At the r2SCAN level, a (01-12) slab of B1 Ga1 O4 Zn1 (R3) (remark: may be polar) shows a specific surface energy of 1.2 J/m2.